DFT results

gaseous LuOCl, name: chlorooxolutetium; r2SCAN-D4//ωB97X-D3(BJ) (remark: not checked against measurements); first vertical ionization energy: 9.03 eV; adiabatic ionization energy: 8.70 eV; vertical electron affinity (VEA): 1.62 eV; electron affinity (adiabatic): 1.70 eV; anion vertical electron detachment energy (VEDE): 1.78 eV
isolated neutral Ar–Ta diatomic system, lowest-energy state found, with respect to the isolated atoms; scalar-relativistic PBE0 (remark: not checked against measurements; lacks spin-orbit coupling, which matters here); interatomic potential energy U(r) at r = 1.6 Å: 13.14 eV; interatomic potential energy U(r) at r = 1.8 Å: 5.932 eV; interatomic potential energy U(r) at r = 2 Å: 2.635 eV; interatomic potential energy U(r) at r = 2.2 Å: 1.221 eV; interatomic potential energy U(r) at r = 2.4 Å: 0.629 eV; interatomic potential energy U(r) at r = 2.6 Å: 0.366 eV
a-InGaZnO₄, O atom (bonded to 1 In, 2 Ga and 1 Zn; 3.82 Å from the defect) at interstitial H (charge -1; as H on metal; nearest metals Zn at 1.7 Å, Ga at 1.9 Å, In at 3.0 Å, In at 3.3 Å and Zn at 3.4 Å); LAK on r2SCAN geometries (remark: such values missed their lab check; a learned potential made the glass; usually not the lowest form at this charge); ¹⁷O quadrupole coupling constant (C_Q): -2.23 MHz
polar orthorhombic (Pca21) ZrO2 with Y on 6.25% of the cation sites and compensating vacancies on 1.56% of the O sites, clamped to the polar phase's (001) plane at +1% biaxial strain, in its own lowest orientation, one quasi-random Zr30Y2O63 cell; DFT (LDA) (remark: not checked against measurements); relative energy (polar Pca2_1 film = 0): -4.9 meV per formula unit
clean RuAl(110) slab, C atom (bonded to 3 H and N; one of 8 alike) of intact adsorbed Zr(NMe2)4, adsorbed at a surface density of 1.00 × 10¹⁴ per cm²; RPBE ΔSCF on r2SCAN+rVV10 geometries (remark: not checked against measurements); C 1s core-level shift (CLS) referenced to C bonded to 3 H and N in a free Zr(NMe2)4 molecule, with the adsorbate-free substrate's work function added: -0.72 eV
H/GaN(0001), reaction GaH(g) + H* → GaH2* (insertion in a surface bond) at a surface Ga atom, 0.75 ML H coverage, 1.05 nm² surface cell; r2SCAN+rVV10; d(Ga–Ga) at the TS (bond formed): 2.67 angstrom; transition-state interatomic distance of the Ga–H bond made in the reaction: 1.56 angstrom; R(Ga-H) in the transition-state geometry, bond broken: 3.07 angstrom; lower bound on the magnitude of the imaginary frequency at the transition state: 330 cm^-1
β-Si₃N₄(0001) slab terminated by 6.0 NH₂ and 6.0 NH per square nanometer of surface, surface N atom (bonded to H and Si, and to Hf of the adsorbate; accepting an H bond from N; 0.1 Å above the adsorbate-free surface's top heavy atom) beside the adsorbed product of the step N-H* + Hf(OtBu)4 → N-Hf(OtBu)3* + tBuOH, adsorbed at a surface density of 0.67 × 10¹⁴ per cm²; PBEsol ΔSCF on r2SCAN+rVV10 geometries (remark: its lab check passed, but had no case like this; the product may have lower forms); E_B(N 1s) (adsorbate-free surface E_vac = 0, calibrated to one experimental line): 400.59 eV; N 1s core-level shift with respect to the substrate line: 0.03 eV
Sb(OEt)3 adsorbed on α-cristobalite SiO2(101) with 4.9 single silanols per nm², adsorbed without dissociation, 0.61/nm²; r2SCAN+rVV10; Q_Bader(adsorbate), net: 0.10 e; adsorbate-induced shift of the vacuum level: -0.35 eV